Calculated properties

YRh2GaSi [P4/nmm, #129], neutral Ga_i, supercell size: 30 atoms / HSE06 / DOS within ~0.4 eV of EF: 0.294 states/eV per atom
B19 NbPt / LDA / DOS within ~0.4 eV of EF: 0.832 states/eV per atom